First-principles data

Within RPBE//rev-vdW-DF2, the reaction Al(Me-amd)(CH3)2* → Al(CH3)2* + Me-amd* on Al-terminated RuAl(100) (Me-amd: N,N'-dimethylacetamidinate) is found to have a barrier height from the adsorbed reactant to the transition state of 0.42 eV and a transition-state energy relative to the gas-phase reactant of 0.45 eV.
SiHF(a) → SiF(a) + H(a) on NiSi(111)-Ni/Si was studied in r2SCAN+rVV10//rev-vdW-DF2 (remark: the same calculation in rev-vdW-DF2 missed its lab check; the surface itself rearranges), where its barrier height from the adsorbed reactant to the transition state equals 0.30 eV.
the reaction Ti(HI)(NH)I2* → Ti(NH)I2* + HI* on N/Ti-terminated TiN(100) was studied in optB88-vdW//rev-vdW-DF2 (remark: the same calculation in rev-vdW-DF2 missed its lab check; the top lies below the separated reactants or products), where its barrier height from the adsorbed reactant to the transition state equals 0.03 eV.
the reaction C2H2* → 2 CH* on Si-terminated tetragonal MoSi2(112) was studied in rev-vdW-DF2 (remark: this method missed its lab check; the surface itself rearranges), where its barrier height from the adsorbed reactant to the transition state equals 1.09 eV and its transition-state energy relative to the gas-phase reactant equals -1.24 eV.
the reaction Si2H6* → 2 SiH3* on Si-terminated NbSi2(10-12) was studied in rev-vdW-DF2 (remark: this method missed its lab check; it probably has a faster way to split; the saddle is mainly another motion than the bond's breaking), where its barrier height from the adsorbed reactant to the transition state equals 0.22 eV and its transition-state energy relative to the gas-phase reactant equals -0.75 eV.
the reaction CH3C(C)C(CH)(CH3)O* → CH3C(C)C(C)(CH3)O* + H* on Ru(0001) was studied in RPBE//rev-vdW-DF2, where its barrier height from the adsorbed reactant to the transition state equals 0.32 eV.
Within RPBE//rev-vdW-DF2, the Si-transfer step from adsorbed SiSiSi to the Ir(211) surface, SiSiSi* → Si$_2$* + Si* (remark: an adsorbate's atoms are at most weakly bonded to each other; the barrier may be too low, as DFT didn't follow the whole path) is found to have a barrier height from the adsorbed reactant to the transition state of 0.56 eV.
the reaction SiClCH3* → CH3* + SiCl* on Ru/Si-terminated CsCl-type RuSi(110) was studied in rev-vdW-DF2 (remark: this method missed its lab check), where its barrier height from the adsorbed reactant to the transition state equals 1.19 eV.
the H-transfer step from adsorbed CH$_3$CH$_2$C to the Rh(211) surface, CH$_3$CH$_2$C* → CH$_3$CHC* + H* was studied in RPBE//rev-vdW-DF2, where its barrier height from the adsorbed reactant to the transition state equals 0.72 eV.
Within rev-vdW-DF2, the reaction SiH2N(C(CH3)(NCH3))(CH3)* → Me-amd* + SiH2* on Si-terminated MnP-type RhSi(011) (axes b < a < c) (Me-amd: N,N'-dimethylacetamidinate) (remark: this method missed its lab check) is found to have a barrier height from the adsorbed reactant to the transition state of 0.52 eV.
decomposition of adsorbed Sc(CH$_3$)I$_2$ to adsorbed ScI$_2$ and adsorbed CH$_3$ on Al/Sc-terminated Al$_3$Sc(111) was studied in rev-vdW-DF2 (remark: this method missed its lab check), where its barrier height from the adsorbed reactant to the transition state equals 0.59 eV.
Within optB88-vdW//rev-vdW-DF2, bond cleavage in N$_2$* to give 2 N* at the PtSi(011) surface terminated by Si atoms (Miller indices for b < a < c) (remark: the same calculation in rev-vdW-DF2 missed its lab check; a structure isn't fully relaxed; the surface itself rearranges; a much lower path may exist) is found to have a barrier height from the adsorbed reactant to the transition state of 3.15 eV and a transition-state energy relative to the gas-phase reactant of 3.00 eV.